Relaxed structures from a DFT study of TiAl (P4/mmm); L10 structure, in shear on (001) along [100]

They can include metastable forms, forms that only their symmetry keeps from distorting, and reference structures, such as a clean host or a free molecule. Many lattices were held, and may come from another functional.

The crystal (TiAl), relaxed in r2SCAN with its shear strain held at 1.4% and its other strains free:
{"group": "C2/m", "cell": {"a": 3.976, "b": 3.975, "c": 4.063, "beta": 90.8}, "sites": [["Al", "2d", 0, 0.5, 0.5], ["Ti", "2a", 0, 0, 0]]}

The crystal (TiAl), relaxed in r2SCAN with its shear strain held at 3.5% and its other strains free:
{"group": "C2/m", "cell": {"a": 3.977, "b": 3.971, "c": 4.073, "beta": 92.0}, "sites": [["Al", "2d", 0, 0.5, 0.5], ["Ti", "2a", 0, 0, 0]]}

The crystal (TiAl), relaxed in r2SCAN with its shear strain held at 7% and its other strains free:
{"group": "C2/m", "cell": {"a": 3.981, "b": 3.957, "c": 4.105, "beta": 93.97}, "sites": [["Al", "2d", 0, 0.5, 0.5], ["Ti", "2a", 0, 0, 0]]}

The crystal (TiAl), relaxed in r2SCAN with its shear strain held at 10.5% and its other strains free:
{"group": "C2/m", "cell": {"a": 3.989, "b": 3.932, "c": 4.157, "beta": 95.89}, "sites": [["Al", "2d", 0, 0.5, 0.5], ["Ti", "2a", 0, 0, 0]]}

The crystal (TiAl), relaxed in r2SCAN with its shear strain held at 14% and its other strains free:
{"group": "C2/m", "cell": {"a": 4.004, "b": 3.891, "c": 4.23, "beta": 97.73}, "sites": [["Al", "2d", 0, 0.5, 0.5], ["Ti", "2a", 0, 0, 0]]}

The crystal (TiAl), relaxed in r2SCAN with its shear strain held at 17.5% and its other strains free:
{"group": "C2/m", "cell": {"a": 4.041, "b": 3.821, "c": 4.32, "beta": 99.47}, "sites": [["Al", "2d", 0, 0.5, 0.5], ["Ti", "2a", 0, 0, 0]]}

The crystal (TiAl), relaxed in r2SCAN with its shear strain held at 23.63% and its other strains free:
{"group": "C2/m", "cell": {"a": 4.168, "b": 3.637, "c": 4.493, "beta": 102.34}, "sites": [["Al", "2d", 0, 0.5, 0.5], ["Ti", "2a", 0, 0, 0]]}

The crystal (TiAl), relaxed in r2SCAN with its shear strain held at 22% and its other strains free:
{"group": "C2/m", "cell": {"a": 4.12, "b": 3.704, "c": 4.442, "beta": 101.61}, "sites": [["Al", "2d", 0, 0.5, 0.5], ["Ti", "2a", 0, 0, 0]]}

The crystal (TiAl), relaxed in r2SCAN with its shear strain held at 22.75% and its other strains free:
{"group": "C2/m", "cell": {"a": 4.14, "b": 3.677, "c": 4.463, "beta": 101.95}, "sites": [["Al", "2d", 0, 0.5, 0.5], ["Ti", "2a", 0, 0, 0]]}

The crystal (TiAl), relaxed in r2SCAN with its shear strain held at 21% and its other strains free:
{"group": "C2/m", "cell": {"a": 4.095, "b": 3.737, "c": 4.414, "beta": 101.14}, "sites": [["Al", "2d", 0, 0.5, 0.5], ["Ti", "2a", 0, 0, 0]]}

The crystal (TiAl), relaxed in PBEsol with its shear strain held at 1.4% and its other strains free:
{"group": "C2/m", "cell": {"a": 3.955, "b": 3.954, "c": 4.041, "beta": 90.8}, "sites": [["Al", "2d", 0, 0.5, 0.5], ["Ti", "2a", 0, 0, 0]]}

The crystal (TiAl), relaxed in PBEsol with its shear strain held at 3.5% and its other strains free:
{"group": "C2/m", "cell": {"a": 3.956, "b": 3.949, "c": 4.052, "beta": 92.0}, "sites": [["Al", "2d", 0, 0.5, 0.5], ["Ti", "2a", 0, 0, 0]]}

The crystal (TiAl), relaxed in PBEsol with its shear strain held at 7% and its other strains free:
{"group": "C2/m", "cell": {"a": 3.96, "b": 3.931, "c": 4.088, "beta": 93.97}, "sites": [["Al", "2d", 0, 0.5, 0.5], ["Ti", "2a", 0, 0, 0]]}

The crystal (TiAl), relaxed in PBEsol with its shear strain held at 10.5% and its other strains free:
{"group": "C2/m", "cell": {"a": 3.968, "b": 3.899, "c": 4.146, "beta": 95.87}, "sites": [["Al", "2d", 0, 0.5, 0.5], ["Ti", "2a", 0, 0, 0]]}

The crystal (TiAl), relaxed in PBEsol with its shear strain held at 14% and its other strains free:
{"group": "C2/m", "cell": {"a": 3.991, "b": 3.845, "c": 4.225, "beta": 97.69}, "sites": [["Al", "2d", 0, 0.5, 0.5], ["Ti", "2a", 0, 0, 0]]}

The crystal (TiAl), relaxed in PBEsol with its shear strain held at 17.5% and its other strains free:
{"group": "C2/m", "cell": {"a": 4.034, "b": 3.771, "c": 4.312, "beta": 99.44}, "sites": [["Al", "2d", 0, 0.5, 0.5], ["Ti", "2a", 0, 0, 0]]}

The crystal (TiAl), relaxed in PBEsol with its shear strain held at 22.75% and its other strains free:
{"group": "C2/m", "cell": {"a": 4.16, "b": 3.596, "c": 4.46, "beta": 101.89}, "sites": [["Al", "2d", 0, 0.5, 0.5], ["Ti", "2a", 0, 0, 0]]}

The crystal (TiAl), relaxed in PBEsol with its shear strain held at 21.88% and its other strains free:
{"group": "C2/m", "cell": {"a": 4.117, "b": 3.645, "c": 4.436, "beta": 101.49}, "sites": [["Al", "2d", 0, 0.5, 0.5], ["Ti", "2a", 0, 0, 0]]}

The crystal (TiAl), relaxed in PBEsol with its shear strain held at 21% and its other strains free:
{"group": "C2/m", "cell": {"a": 4.094, "b": 3.676, "c": 4.41, "beta": 101.09}, "sites": [["Al", "2d", 0, 0.5, 0.5], ["Ti", "2a", 0, 0, 0]]}

The crystal (TiAl), relaxed in RPBE with its shear strain held at 1.4% and its other strains free:
{"group": "C2/m", "cell": {"a": 4.024, "b": 4.023, "c": 4.105, "beta": 90.8}, "sites": [["Al", "2d", 0, 0.5, 0.5], ["Ti", "2a", 0, 0, 0]]}

The crystal (TiAl), relaxed in RPBE with its shear strain held at 3.5% and its other strains free:
{"group": "C2/m", "cell": {"a": 4.026, "b": 4.019, "c": 4.115, "beta": 92.0}, "sites": [["Al", "2d", 0, 0.5, 0.5], ["Ti", "2a", 0, 0, 0]]}

The crystal (TiAl), relaxed in RPBE with its shear strain held at 7% and its other strains free:
{"group": "C2/m", "cell": {"a": 4.031, "b": 4.003, "c": 4.148, "beta": 93.97}, "sites": [["Al", "2d", 0, 0.5, 0.5], ["Ti", "2a", 0, 0, 0]]}

The crystal (TiAl), relaxed in RPBE with its shear strain held at 10.5% and its other strains free:
{"group": "C2/m", "cell": {"a": 4.041, "b": 3.976, "c": 4.202, "beta": 95.89}, "sites": [["Al", "2d", 0, 0.5, 0.5], ["Ti", "2a", 0, 0, 0]]}

The crystal (TiAl), relaxed in RPBE with its shear strain held at 14% and its other strains free:
{"group": "C2/m", "cell": {"a": 4.063, "b": 3.928, "c": 4.277, "beta": 97.72}, "sites": [["Al", "2d", 0, 0.5, 0.5], ["Ti", "2a", 0, 0, 0]]}

The crystal (TiAl), relaxed in RPBE with its shear strain held at 17.5% and its other strains free:
{"group": "C2/m", "cell": {"a": 4.11, "b": 3.853, "c": 4.363, "beta": 99.48}, "sites": [["Al", "2d", 0, 0.5, 0.5], ["Ti", "2a", 0, 0, 0]]}

The crystal (TiAl), relaxed in RPBE with its shear strain held at 22.75% and its other strains free:
{"group": "C2/m", "cell": {"a": 4.226, "b": 3.695, "c": 4.507, "beta": 101.96}, "sites": [["Al", "2d", 0, 0.5, 0.5], ["Ti", "2a", 0, 0, 0]]}

The crystal (TiAl), relaxed in RPBE with its shear strain held at 21% and its other strains free:
{"group": "C2/m", "cell": {"a": 4.173, "b": 3.762, "c": 4.458, "beta": 101.15}, "sites": [["Al", "2d", 0, 0.5, 0.5], ["Ti", "2a", 0, 0, 0]]}
